Relaxed structures from a DFT study of a Ge vacancy near the interface of SiO2 on Si0.75Ge0.25(110) strained to Si

They can include metastable forms and reference structures, such as a clean host or a free molecule. Learned potentials proposed many of the starting structures, and made any amorphous part.

A periodic cell (Ge47H12O146Si256, charge -1, net moment 1 μB), relaxed in HSE06:
461
Lattice="10.8886 11.5491 0 -10.8886 11.5491 0 -0.1192 0.8476 31.2664" pbc="T T T"
Si 1.507 4.096 0.551
Si -2.937 6.086 0.637
Si 1.504 15.644 0.567
Si 2.858 6.038 0.706
Si 1.464 7.903 0.669
Si -8.171 9.884 0.74
Si 2.724 9.884 0.744
Si -9.398 11.874 0.656
Si 1.495 11.874 0.654
Si -2.964 13.714 0.662
Si 7.928 13.72 0.66
Si -2.932 17.638 0.657
Si 2.85 17.594 0.688
Si 1.454 19.455 0.67
Si -4.194 8.041 0.845
Si 8.057 9.942 0.822
Si -2.842 9.95 0.804
Si -4.291 11.778 0.836
Si -7.995 13.753 0.79
Si 2.899 13.755 0.805
Si 6.697 8.041 0.87
Si 6.622 11.776 0.878
Si -4.209 15.69 0.863
Si 6.674 15.69 0.855
Si -0.014 0.301 2.527
Si -1.403 2.205 2.479
Si 0.008 4.123 2.457
Si -1.408 6.024 2.469
Si -0.011 11.851 2.526
Si -1.408 13.75 2.486
Si 0.003 15.669 2.472
Si -1.41 17.571 2.491
Ge 0.001 7.953 2.579
Si -1.37 9.928 2.621
Ge -0.001 19.5 2.587
Si -1.367 21.472 2.638
Si 4.016 6.044 2.747
Si -6.91 9.904 2.721
Si 3.979 9.906 2.731
Si 4.017 17.596 2.722
Ge -5.503 7.995 2.804
Ge 5.381 7.994 2.826
Si -5.551 11.795 2.784
Si 5.339 11.796 2.808
Si -6.843 13.731 2.798
Si 4.043 13.729 2.815
Ge -5.488 15.676 2.841
Ge 5.396 15.675 2.831
Si 1.274 4.158 4.492
Si -2.696 6.041 4.501
Si -2.742 13.74 4.492
Si 8.148 13.739 4.482
Si 1.27 15.706 4.504
Si -2.703 17.589 4.523
Si 2.657 6.042 4.641
Si 1.285 7.938 4.625
Ge -2.712 9.901 4.613
Ge 8.169 9.897 4.627
Si -9.668 11.813 4.559
Si -4.116 11.833 4.623
Si 1.22 11.814 4.563
Si 6.773 11.835 4.64
Si 2.655 17.592 4.613
Si 1.285 19.487 4.627
Si -4.073 7.94 4.682
Si 6.806 7.938 4.709
Ge -8.257 9.898 4.659
Ge 2.63 9.898 4.669
Ge -8.288 13.743 4.653
Ge 2.597 13.744 4.664
Si -4.045 15.675 4.698
Si 6.849 15.677 4.678
Si -0.054 0.229 6.527
Ge -1.433 2.159 6.492
Ge -0.028 4.141 6.498
Si -1.399 6.081 6.468
Si -0.051 11.786 6.532
Ge -1.44 13.71 6.508
Ge -0.035 15.693 6.512
Si -1.408 17.63 6.49
Si 4.066 17.584 6.515
Si 4.057 6.032 6.562
Si -5.466 7.963 6.58
Si -0.033 7.969 6.565
Si 5.413 7.958 6.612
Si -6.817 9.889 6.58
Si -1.384 9.878 6.593
Si 4.066 9.89 6.597
Si -5.439 11.796 6.569
Si 5.444 11.796 6.581
Ge -6.83 13.742 6.608
Ge 4.061 13.748 6.61
Si -5.439 15.686 6.591
Si 5.456 15.687 6.567
Si -0.041 19.519 6.567
Si -1.395 21.424 6.608
Ge -2.772 6.051 8.425
Ge -2.784 17.6 8.447
Si 1.324 4.096 8.484
Si -4.146 7.996 8.528
Si 1.329 7.979 8.493
Si -8.165 9.86 8.514
Si -2.745 9.885 8.511
Si 2.722 9.862 8.535
Si 8.12 9.873 8.525
Ge -9.571 11.794 8.495
Si -4.103 11.801 8.499
Ge 1.325 11.809 8.499
Si 6.778 11.799 8.507
Si -2.784 13.735 8.496
Si 8.114 13.722 8.477
Si -4.14 15.644 8.532
Si 1.315 15.647 8.502
Si 6.767 15.638 8.496
Ge 2.7 17.591 8.486
Si 1.317 19.536 8.494
Ge 2.71 6.035 8.559
Si 6.717 7.984 8.574
Si -8.207 13.751 8.55
Si 2.685 13.761 8.552
Si -1.405 2.172 10.394
Si -0.011 4.066 10.408
Ge -1.341 6.046 10.392
Si -1.367 9.875 10.425
Ge -5.493 11.804 10.449
Si -1.443 13.74 10.437
Si -0.036 15.624 10.431
Ge -1.379 17.599 10.434
Si 4.075 17.623 10.433
Si -0.008 19.554 10.449
Si 5.394 7.939 10.536
Si -5.462 7.975 10.48
Si 0.034 7.995 10.455
Si -6.858 9.848 10.473
Si 4.027 9.833 10.501
Si -0.062 11.818 10.468
Ge 5.393 11.79 10.462
Si -6.888 13.741 10.478
Si 4.004 13.733 10.477
Ge -5.503 15.681 10.499
Ge 5.409 15.656 10.458
Si -1.437 21.407 10.464
Si -0.075 23.331 10.461
Si 4.01 6.066 10.583
Si 1.335 4.122 12.329
Si -9.542 11.796 12.348
Si 8.135 13.72 12.319
Ge -2.751 6.037 12.374
Si 1.351 7.942 12.415
Si -4.138 7.979 12.429
Ge 8.068 9.816 12.448
Si -8.185 9.889 12.414
Ge -2.721 9.889 12.39
Si 2.702 9.856 12.444
Si -4.111 11.824 12.402
Si 1.356 11.772 12.36
Si 6.769 11.814 12.417
Si -8.22 13.736 12.399
Si 2.672 13.715 12.402
Si -2.819 13.774 12.368
Si 1.318 15.634 12.356
Si 6.786 15.623 12.4
Ge -2.801 17.595 12.423
Ge 2.673 17.602 12.353
Si 1.306 19.559 12.407
Si -4.21 15.679 12.504
Si 6.588 7.901 12.57
Ge 2.776 6.012 12.682
Ge -1.345 2.216 14.235
Ge -1.346 13.748 14.238
Si 0.049 4.144 14.275
Si -1.338 6.043 14.283
Si -0.013 7.96 14.323
Si -5.458 11.805 14.317
Ge 0.034 11.765 14.344
Si 5.409 11.775 14.327
Si -6.816 13.693 14.295
Si 4.059 13.685 14.303
Si 5.424 15.593 14.307
Si 0.013 15.697 14.299
Si -1.357 17.606 14.315
Ge 4.109 17.595 14.325
Ge 0.019 23.318 14.328
Si -5.458 8.02 14.382
Si -1.387 9.849 14.38
Si -6.845 9.905 14.373
Si 4.034 9.851 14.415
Si -0.02 19.517 14.354
Si -1.4 21.398 14.372
Si -5.577 15.668 14.463
Si 5.202 7.805 14.586
Si 3.755 5.825 15.219
Si 1.732 4.336 15.921
Si 1.473 15.652 16.149
Ge -2.8 6.06 16.162
Si 8.09 9.896 16.248
Si -4.113 11.816 16.243
Si 6.766 11.809 16.239
Ge 8.208 13.726 16.235
Si -8.114 13.771 16.214
Si -4.074 15.58 16.247
Si 6.768 15.632 16.214
Ge -2.806 17.594 16.203
Ge 1.313 8.004 16.326
Si -2.799 9.898 16.255
Si -9.501 11.87 16.293
Si 1.358 11.863 16.34
Ge -2.63 13.703 16.265
Si 2.794 13.725 16.265
Si 2.752 17.581 16.271
Si -4.19 8.013 16.373
Si 6.701 8.018 16.41
Si -8.16 9.937 16.352
Si 2.715 9.94 16.38
Ge 1.33 19.526 16.355
Si 0.341 4.294 17.834
Si 4.177 5.979 17.755
Si -1.088 2.385 18.023
Si -1.301 5.975 17.969
Si -1.355 17.497 18.05
Si 0.207 15.758 18.066
Si -1.452 21.547 18.141
Si -0.197 8.014 18.199
Si -1.468 9.995 18.164
Si -5.427 11.814 18.191
Si 5.466 11.78 18.195
Si 4.16 13.734 18.199
Si -6.75 13.761 18.151
Si -1.194 13.886 18.187
Si 5.52 15.644 18.195
Si -5.363 15.656 18.176
Si 4.086 17.515 18.198
Si -0.214 19.539 18.23
Si 0.011 23.384 18.198
Si 5.306 7.928 18.348
Si -5.593 7.95 18.35
Si -0.015 11.831 18.269
Si -6.873 9.987 18.354
Si 4.01 9.963 18.373
O 2.988 5.859 18.916
O -2.012 2.836 19.312
O -2.153 5.538 19.317
H -7.655 13.761 19.338
O 1.009 4.31 19.367
H 3.25 13.742 19.383
O -2.237 14.319 19.389
O -2.25 17.063 19.372
O 8.576 10.141 19.544
O -4.454 11.744 19.524
O 6.451 11.723 19.516
O 6.541 15.625 19.496
O 1.067 15.906 19.481
O -2.357 10.123 19.552
O -10.011 11.614 19.581
O 0.888 11.603 19.626
O -4.481 15.677 19.579
O 3.175 17.481 19.566
O -7.751 10.289 19.731
O 6.033 7.636 19.82
O -4.783 7.696 19.785
O 3.156 10.287 19.763
Si -2.775 4.15 19.863
Si -2.909 15.692 19.931
Si 2.043 5.318 20.105
Si 0.403 7.896 20.445
Si -3.46 10.877 20.448
Si 7.454 10.865 20.439
Si 1.945 16.894 20.417
Si -9.107 10.677 20.541
Si 0.307 19.493 20.502
Si 1.798 10.66 20.576
O 1.309 6.587 20.786
O 1.093 9.266 20.973
O 1.077 18.136 20.971
O 1.082 20.837 20.966
H -0.867 7.767 21.179
H -1 19.498 21.184
O 2.768 4.547 21.332
Si -4.763 8.207 21.31
Si 6.108 8.198 21.322
O -4.23 9.732 21.293
O 6.698 9.7 21.267
O -2.546 4.136 21.439
O -2.797 11.902 21.506
O 8.092 11.906 21.497
O -2.626 15.685 21.498
O 2.494 16.074 21.685
O -8.929 11.49 21.918
O -6.238 8.23 21.994
O 4.639 8.288 22.009
O 1.969 11.459 21.965
O -3.881 7.232 22.278
O -3.921 18.777 22.318
O -7.826 13.707 22.462
Si -7.468 15.281 22.549
O -5.86 15.507 22.489
O 3.091 13.659 22.573
O 4.953 15.522 22.554
Si 3.359 15.242 22.73
Si -2.138 4.607 22.903
Si -2.167 16.151 22.949
O -1.688 6.168 23
Si -3.165 12.372 23.005
Si 7.72 12.391 22.989
O -4.263 13.541 23.029
O 6.624 13.567 23.002
O -1.718 17.713 23.023
Si -8.79 12.576 23.099
Si 2.088 12.538 23.157
O -0.909 3.731 23.449
Si -2.777 7.272 23.477
O -0.921 15.273 23.451
Si -2.797 18.828 23.5
O 0.73 1.713 23.633
Si -6.423 8.358 23.596
Si 4.457 8.39 23.61
O 0.716 13.251 23.641
Si -4.793 14.953 23.578
Si 6.096 14.974 23.574
O -2.444 8.858 23.665
O -2.465 20.417 23.67
O -3.51 4.392 23.756
O -3.838 11.15 23.781
O 7.041 11.172 23.768
O -1.834 12.818 23.773
O 9.055 12.833 23.755
O -3.513 15.91 23.838
O -7.64 9.331 23.96
O 3.225 9.337 23.993
O 2.951 4.134 24.069
Si -0.663 2.303 24.169
O 4.097 6.919 24.196
O -5.04 8.914 24.243
Si -0.672 13.848 24.179
O 4.098 18.445 24.205
O 5.832 8.95 24.27
O 2.955 15.604 24.265
Si -3.633 9.702 24.411
Si 7.246 9.73 24.413
O -8.141 11.839 24.398
O 2.696 11.819 24.481
H 0.428 9.233 24.739
H 0.432 20.838 24.787
O 0.843 21.701 24.807
O 0.816 10.096 24.881
Si -8.446 10.338 24.936
O -3.066 6.841 25.033
Si 2.413 10.309 24.996
O -5.607 14.83 24.981
O 5.369 14.851 25.027
O -3.059 18.409 25.064
Si -7.069 15.378 25.418
Si 3.922 15.367 25.549
Si 3.562 6.724 25.712
Si 3.604 18.268 25.739
O -0.771 2.549 25.777
O 1.963 6.998 25.818
O -0.772 14.103 25.785
O 2.001 18.509 25.862
O -3.275 9.922 25.969
O 7.621 9.963 25.966
O -0.628 7.171 26.135
O -0.598 18.715 26.147
O 3.921 5.235 26.217
O -1.833 4.889 26.336
Si -2.099 6.481 26.283
O 4.02 16.807 26.29
Si -2.079 18.043 26.303
O -7.756 14.28 26.377
O -1.82 16.45 26.353
O -7.969 10.087 26.472
O 2.916 10.062 26.521
H -4.204 12.258 26.457
H 6.607 12.254 26.488
O 3.297 14.258 26.526
O 4.329 7.826 26.594
O -6.529 7.869 26.569
Si 0.785 7.074 26.921
Si 0.809 18.61 26.946
Si -1.421 3.453 26.953
Si -4.091 10.899 26.986
Si 6.779 10.896 27.003
Si -1.414 15.009 26.961
O 5.36 10.204 27.237
O -5.541 10.269 27.21
Si -6.802 9.299 27.272
Si 4.082 9.258 27.303
O -2.784 7.041 27.631
O -2.735 14.371 27.659
O 8.148 14.361 27.651
O -2.752 18.612 27.653
O -9.494 12.882 27.807
O 1.403 12.885 27.816
O 0.875 5.813 27.896
O 1.005 8.348 27.873
Si -8.234 13.885 27.862
O 0.886 17.362 27.94
O 1.017 19.902 27.877
Si 2.677 13.863 27.951
O -0.39 3.621 28.19
O -0.38 15.165 28.197
O -3.37 10.922 28.428
O 7.517 10.933 28.437
O 2.199 3.682 28.642
O -0.988 12.055 28.579
O 9.897 12.063 28.593
O -1.186 9.46 28.741
O -7.081 13.135 28.719
O 2.2 15.218 28.701
O -1.183 21.018 28.733
Si 0.815 4.497 28.802
O -7.033 8.9 28.83
Si 0.813 16.037 28.833
O -3.508 4.963 28.941
O 3.852 8.867 28.861
O 3.764 13.071 28.851
Si -3.481 6.559 29
Si 0.574 12.146 28.984
Si -10.314 12.152 28.984
Si -3.399 14.936 29.027
Si 7.469 14.917 29.016
O -3.45 16.531 28.963
Si -3.45 18.127 29.021
O -4.99 7.144 29.088
Si 0.379 9.21 29.068
O 1.14 10.637 29.141
Si -1.934 10.846 29.108
Si 8.954 10.85 29.115
O 5.95 14.402 29.113
O -4.928 14.46 29.119
O -4.967 18.691 29.108
Si 0.38 20.766 29.066
O 1.142 22.192 29.142
Si -6.14 8 29.846
Si 4.764 7.984 29.873
Si 4.808 13.636 29.943
Si -6.091 13.662 29.884
O -2.595 6.996 30.296
O -2.557 14.483 30.346
O 8.319 14.486 30.338
O -2.575 18.572 30.322
O 0.59 4.864 30.359
O -10.186 12.898 30.414
O 0.695 12.89 30.416
O 0.567 16.401 30.388
O 0.514 8.527 30.521
O 0.504 20.084 30.521
O 3.786 6.983 30.688
O -2.047 10.933 30.709
O 8.84 10.922 30.717
O 3.756 18.555 30.653
O -5.396 12.493 30.761
O 5.51 12.473 30.813
O -5.387 9.002 30.862
O 5.509 8.998 30.882
H -7.34 10.756 30.871
H 3.558 10.755 30.879
O -6.945 14.599 30.884
O 3.989 14.611 30.937
H -5.311 16.57 31.02
H 5.578 16.577 31.008

A periodic cell (Ge47H12O146Si256, charge -2), relaxed in HSE06:
461
Lattice="10.8886 11.5491 0 -10.8886 11.5491 0 -0.1192 0.8476 31.2664" pbc="T T T"
Si 1.502 4.097 0.552
Si -2.938 6.086 0.637
Si 1.503 15.644 0.569
Si 2.857 6.037 0.707
Si 1.463 7.903 0.663
Si -8.171 9.885 0.746
Si 2.723 9.884 0.746
Si -9.397 11.875 0.662
Si 1.494 11.874 0.656
Si -2.964 13.715 0.668
Si 7.927 13.72 0.666
Si -2.932 17.639 0.661
Si 2.848 17.595 0.694
Si 1.452 19.457 0.675
Si -4.196 8.041 0.845
Si 8.056 9.944 0.826
Si -2.843 9.95 0.804
Si -4.291 11.779 0.842
Si -7.997 13.757 0.796
Si 2.898 13.755 0.809
Si 6.697 8.041 0.875
Si 6.62 11.776 0.883
Si -4.209 15.691 0.868
Si 6.673 15.691 0.858
Si -0.015 0.302 2.532
Si -1.404 2.206 2.484
Si 0.006 4.125 2.46
Si -1.41 6.025 2.47
Si -0.012 11.852 2.529
Si -1.409 13.751 2.491
Si 0.003 15.67 2.475
Si -1.411 17.572 2.496
Ge 0.001 7.954 2.576
Si -1.371 9.928 2.622
Ge -0.003 19.501 2.591
Si -1.369 21.474 2.644
Si 4.013 6.046 2.748
Si -6.911 9.906 2.727
Si 3.976 9.906 2.735
Si 4.015 17.598 2.727
Ge -5.504 7.996 2.806
Ge 5.38 7.995 2.83
Si -5.552 11.797 2.789
Si 5.337 11.796 2.812
Si -6.845 13.733 2.804
Si 4.041 13.731 2.818
Ge -5.489 15.678 2.846
Ge 5.395 15.677 2.835
Si 1.27 4.16 4.496
Si -2.696 6.043 4.505
Si -2.744 13.742 4.497
Si 8.147 13.74 4.487
Si 1.268 15.708 4.508
Si -2.705 17.59 4.528
Si 2.655 6.044 4.642
Si 1.283 7.939 4.625
Ge -2.713 9.903 4.615
Ge 8.167 9.899 4.633
Si -9.67 11.815 4.565
Si -4.118 11.835 4.627
Si 1.218 11.816 4.567
Si 6.77 11.837 4.645
Si 2.654 17.594 4.618
Si 1.283 19.489 4.633
Si -4.074 7.942 4.685
Si 6.803 7.939 4.715
Ge -8.259 9.899 4.665
Ge 2.629 9.899 4.673
Ge -8.29 13.746 4.659
Ge 2.596 13.746 4.669
Si -4.048 15.676 4.704
Si 6.848 15.68 4.682
Si -0.056 0.23 6.533
Ge -1.435 2.161 6.497
Ge -0.03 4.144 6.503
Si -1.401 6.084 6.472
Si -0.052 11.789 6.537
Ge -1.442 13.712 6.514
Ge -0.036 15.695 6.518
Si -1.411 17.632 6.497
Si 4.065 17.587 6.52
Si 4.054 6.034 6.563
Si -5.467 7.965 6.584
Si -0.033 7.972 6.568
Si 5.411 7.96 6.618
Si -6.818 9.891 6.587
Si -1.385 9.881 6.595
Si 4.064 9.892 6.603
Si -5.441 11.799 6.574
Si 5.442 11.798 6.587
Ge -6.833 13.745 6.615
Ge 4.06 13.751 6.616
Si -5.441 15.689 6.597
Si 5.456 15.689 6.572
Si -0.043 19.521 6.572
Si -1.398 21.426 6.615
Ge -2.769 6.054 8.433
Si 1.322 4.099 8.489
Si -4.145 7.999 8.532
Si 1.327 7.983 8.498
Si -8.167 9.861 8.521
Si -2.746 9.89 8.513
Si 2.722 9.864 8.542
Si 8.116 9.874 8.532
Ge -9.574 11.794 8.502
Si -4.106 11.805 8.503
Ge 1.324 11.812 8.506
Si 6.775 11.801 8.514
Si -2.787 13.738 8.502
Si 8.111 13.723 8.483
Si -4.146 15.647 8.542
Si 6.768 15.642 8.501
Si 1.313 15.65 8.508
Ge -2.788 17.602 8.455
Ge 2.7 17.593 8.493
Si 1.314 19.538 8.501
Ge 2.709 6.038 8.559
Si 6.711 7.986 8.584
Si -8.211 13.754 8.557
Si 2.684 13.764 8.559
Si -1.406 2.175 10.399
Si -0.011 4.068 10.415
Ge -1.336 6.052 10.399
Si -1.368 9.878 10.424
Si -1.444 13.742 10.443
Si -0.04 15.628 10.437
Ge -1.387 17.601 10.446
Si 4.077 17.627 10.439
Si 5.384 7.939 10.544
Si -5.458 7.977 10.487
Si 0.037 8.004 10.464
Si -6.856 9.849 10.478
Si 4.021 9.836 10.512
Ge -5.495 11.809 10.454
Si -0.062 11.82 10.475
Ge 5.391 11.792 10.47
Si -6.89 13.745 10.484
Si 4.005 13.738 10.484
Ge -5.51 15.689 10.51
Ge 5.413 15.66 10.466
Si -0.014 19.555 10.456
Si -1.446 21.407 10.475
Si -0.08 23.331 10.47
Si 3.994 6.07 10.588
Si 1.343 4.133 12.33
Si 8.139 13.722 12.326
Ge -2.732 6.044 12.391
Si 1.333 7.947 12.436
Si -4.126 7.983 12.431
Si -8.185 9.891 12.419
Ge -2.71 9.895 12.396
Si -9.539 11.8 12.352
Si -4.105 11.821 12.4
Si 1.355 11.773 12.37
Si 6.767 11.818 12.426
Si -8.219 13.741 12.408
Si 2.671 13.716 12.409
Si -2.825 13.779 12.371
Si 1.317 15.637 12.361
Si 6.797 15.632 12.405
Ge -2.817 17.594 12.433
Ge 2.673 17.605 12.359
Si 1.304 19.562 12.411
Ge 8.05 9.809 12.458
Si 2.698 9.853 12.456
Si -4.224 15.675 12.522
Si 6.56 7.893 12.591
Ge 2.776 6.027 12.692
Ge -1.333 2.229 14.238
Ge -1.35 13.749 14.241
Si 0.064 4.16 14.282
Si -1.301 6.081 14.29
Si -5.452 11.806 14.313
Si 5.402 11.774 14.332
Si -6.802 13.694 14.297
Si 4.063 13.692 14.308
Si 5.431 15.597 14.308
Si 0.006 15.701 14.3
Si -1.366 17.609 14.32
Ge 4.117 17.6 14.327
Ge 0.017 23.319 14.328
Si -5.447 8.022 14.383
Si 0.041 7.99 14.4
Si -1.373 9.837 14.379
Si -6.838 9.904 14.373
Si 4.01 9.865 14.445
Ge 0.029 11.769 14.353
Si -0.027 19.518 14.357
Si -1.405 21.401 14.373
Si -5.607 15.7 14.472
Si 5.159 7.806 14.611
Si 3.697 5.835 15.314
Si 1.765 4.306 15.928
Si 1.474 15.657 16.145
Ge -2.774 6.066 16.163
Si 8.083 9.899 16.249
Si -4.106 11.812 16.24
Si 6.761 11.814 16.244
Si -8.105 13.74 16.214
Ge 8.212 13.727 16.234
Si -4.09 15.578 16.247
Si 6.784 15.643 16.208
Ge -2.823 17.594 16.204
Ge 1.53 7.769 16.311
Si -2.782 9.902 16.256
Si -9.497 11.853 16.29
Si 1.366 11.868 16.344
Ge -2.635 13.71 16.268
Si 2.791 13.732 16.266
Si 2.753 17.582 16.269
Si -4.173 8.016 16.372
Si 6.689 8.024 16.408
Si -8.155 9.927 16.352
Si 2.644 9.908 16.383
Ge 1.331 19.522 16.354
Si 0.361 4.308 17.829
Si 4.174 5.972 17.786
Si -1.072 2.397 18.011
Si -1.264 6.008 17.966
Si -1.362 17.496 18.043
Si -0.106 8.029 18.125
Si 0.203 15.758 18.057
Si -1.452 21.551 18.137
Si -1.435 9.969 18.156
Si -5.417 11.81 18.188
Si 5.451 11.772 18.197
Si 4.168 13.742 18.195
Si -6.742 13.752 18.153
Si -1.19 13.88 18.184
Si 5.535 15.649 18.185
Si -5.365 15.655 18.189
Si 4.092 17.513 18.192
Si -0.218 19.538 18.225
Si 0.013 23.387 18.194
Si -5.587 7.948 18.342
Si 5.297 7.936 18.344
Si -0.016 11.829 18.26
Si -6.867 9.985 18.353
Si 3.979 9.963 18.355
O 3.011 5.863 18.972
O -1.992 2.852 19.304
O -2.122 5.557 19.313
H -7.65 13.745 19.339
O 1.017 4.308 19.37
H 3.262 13.763 19.382
O -2.221 14.315 19.397
O -2.251 17.06 19.37
O -2.332 10.104 19.548
O 8.577 10.143 19.543
O -4.434 11.73 19.516
O 6.44 11.716 19.52
O 6.563 15.646 19.483
O 1.062 15.911 19.475
O -10.01 11.615 19.581
O 0.88 11.61 19.63
O -4.475 15.655 19.59
O 3.187 17.469 19.566
O -7.748 10.288 19.732
Si -2.752 4.17 19.847
O 6.04 7.647 19.814
O -4.78 7.688 19.782
O 3.141 10.276 19.768
Si -2.902 15.685 19.929
Si 2.03 5.325 20.127
Si 0.384 7.896 20.394
Si -3.437 10.862 20.434
Si 7.452 10.865 20.435
Si 1.948 16.893 20.408
Si -9.105 10.678 20.536
Si 0.311 19.492 20.494
Si 1.778 10.649 20.569
O 1.277 6.588 20.795
O 1.057 9.265 20.98
O 1.09 18.14 20.967
O 1.082 20.839 20.966
H -0.903 7.773 21.106
H -0.992 19.491 21.184
Si -4.754 8.204 21.303
Si 6.12 8.198 21.316
O -4.214 9.725 21.288
O 6.71 9.701 21.278
O -2.535 4.146 21.428
O 2.738 4.554 21.366
O -2.781 11.887 21.502
O 8.092 11.909 21.493
O -2.616 15.686 21.498
O 2.486 16.067 21.681
O -8.929 11.489 21.918
O -6.229 8.232 21.99
O 4.654 8.28 22.013
O 1.939 11.438 21.975
O -3.878 7.231 22.28
O -3.905 18.777 22.313
O -7.825 13.706 22.475
O -5.867 15.509 22.493
O 4.947 15.511 22.546
O 3.08 13.648 22.567
Si -7.476 15.283 22.562
Si 3.353 15.233 22.721
Si -2.135 4.612 22.894
Si -2.164 16.15 22.948
O -1.682 6.17 23.004
Si -3.165 12.368 22.991
Si 7.72 12.389 22.985
O -4.256 13.543 23.008
O 6.621 13.562 23.003
O -1.709 17.709 23.032
Si -8.792 12.573 23.1
Si 2.079 12.529 23.153
O -0.913 3.731 23.449
Si -2.771 7.275 23.475
O -0.921 15.268 23.457
Si -2.789 18.828 23.499
O 0.727 1.71 23.635
Si -6.419 8.357 23.589
Si 4.477 8.384 23.612
O 0.707 13.237 23.647
Si -4.792 14.95 23.569
Si 6.096 14.973 23.565
O -3.513 4.394 23.741
O -2.443 8.865 23.66
O -2.447 20.414 23.675
O -3.845 11.153 23.774
O 7.047 11.168 23.767
O -1.837 12.809 23.775
O 9.053 12.833 23.754
O -3.513 15.908 23.835
O -7.64 9.327 23.955
O 3.26 9.351 23.989
O 2.956 4.13 24.087
Si -0.666 2.304 24.167
O 4.108 6.918 24.201
O -5.041 8.915 24.245
H 0.433 9.627 24.19
Si -0.679 13.843 24.181
O 4.098 18.445 24.201
O 5.854 8.936 24.276
O 2.953 15.594 24.258
Si -3.636 9.705 24.405
Si 7.261 9.727 24.413
O -8.146 11.835 24.401
O 2.676 11.803 24.476
H 0.445 20.82 24.72
O 0.844 21.684 24.811
Si -8.445 10.331 24.933
O -3.071 6.846 25.03
O 0.853 9.914 25
Si 2.427 10.289 25.005
O -5.596 14.812 24.977
O 5.37 14.854 25.02
O -3.057 18.407 25.064
Si -7.052 15.372 25.426
Si 3.921 15.364 25.541
Si 3.57 6.713 25.715
Si 3.603 18.268 25.733
O -0.775 2.548 25.777
O 1.971 6.961 25.819
O -0.779 14.096 25.788
O 2 18.512 25.859
O -3.275 9.93 25.963
O 7.635 9.966 25.967
O -0.636 7.148 26.139
O -0.598 18.71 26.148
O 3.956 5.23 26.221
O -1.865 4.879 26.331
Si -2.108 6.476 26.281
O 4.014 16.804 26.283
Si -2.08 18.04 26.303
O -7.74 14.277 26.388
O -1.823 16.446 26.354
O -7.965 10.083 26.468
O 2.931 10.082 26.532
H 6.599 12.248 26.485
H -4.214 12.259 26.46
O 3.301 14.255 26.523
O 4.322 7.826 26.598
O -6.528 7.864 26.568
Si 0.784 7.084 26.904
Si 0.809 18.611 26.944
Si -1.427 3.453 26.951
Si -4.092 10.899 26.984
Si 6.785 10.892 27.003
Si -1.416 15.006 26.964
O 5.375 10.186 27.244
O -5.538 10.262 27.213
Si -6.8 9.294 27.271
Si 4.086 9.256 27.31
O -2.798 7.037 27.628
O -2.735 14.37 27.665
O 8.151 14.352 27.66
O -2.752 18.609 27.655
O -9.494 12.889 27.81
O 1.404 12.887 27.815
O 0.872 5.836 27.908
O 1.011 8.359 27.856
Si -8.234 13.892 27.869
Si 2.68 13.863 27.948
O 0.89 17.362 27.937
O 1.016 19.902 27.878
O -0.391 3.635 28.182
O -0.377 15.166 28.196
O -3.367 10.923 28.424
O 7.522 10.941 28.436
O 2.196 3.693 28.638
O -0.986 12.056 28.58
O 9.901 12.066 28.598
O -1.183 9.46 28.74
O -7.088 13.138 28.732
O 2.203 15.219 28.696
O -1.181 21.021 28.736
Si 0.812 4.512 28.798
O -7.035 8.895 28.828
O 3.766 13.071 28.85
Si 0.817 16.038 28.831
O -3.505 4.959 28.945
O 3.853 8.868 28.867
Si -3.485 6.556 29
Si 0.576 12.146 28.984
Si -10.311 12.155 28.987
Si -3.4 14.935 29.032
Si 7.472 14.913 29.021
O -3.451 16.531 28.965
Si -3.45 18.127 29.023
O -4.996 7.135 29.091
Si 0.385 9.21 29.056
O 1.143 10.639 29.139
Si -1.931 10.845 29.107
Si 8.956 10.854 29.119
O 5.95 14.402 29.117
O -4.93 14.46 29.123
O -4.966 18.692 29.109
Si 0.382 20.768 29.067
O 1.145 22.194 29.138
Si -6.143 7.997 29.848
Si 4.765 7.983 29.878
Si 4.808 13.635 29.946
Si -6.093 13.665 29.892
O -2.599 6.998 30.295
O 8.319 14.483 30.344
O -2.576 18.572 30.324
O 0.587 4.863 30.36
O -10.183 12.897 30.418
O 0.697 12.891 30.416
O -2.558 14.483 30.35
O 0.571 16.401 30.386
O 0.523 8.525 30.51
O 0.507 20.088 30.523
O 3.788 6.98 30.689
O -2.05 10.933 30.707
O 8.839 10.924 30.721
O 3.751 18.555 30.656
O -5.397 12.496 30.767
O 5.509 12.473 30.817
O -5.387 9.001 30.859
O 5.511 8.997 30.885
H -7.342 10.756 30.876
H 3.557 10.758 30.881
O -6.945 14.605 30.891
O 3.985 14.611 30.937
H -5.308 16.57 31.023
H 5.577 16.575 31.01
